Simulation summary

Formula; Symmetry; Case; Method; Remark; Result
bare (110) face of molybdenum; -; full inhibitor layer of thiophene (bound by thiophene → C4H4S*), surface cell area 1.54 nm², 2.6 molecules nm⁻²; r2SCAN+rVV10; a denser layer of further products may form; work function 3.76 eV
InGaZnO4 (IGZO); P2/m; point defect Va_In, cations ordered, energetically most favourable configuration at each charge; DFT-HSE06; "an unsure charge correction; not checked against measurements"; "pressure coefficient of the transition level's height above the valence band (-2/-3) -2 meV/GPa; pressure coefficient of the transition level's depth below the conduction band (-2/-3) 25 meV/GPa"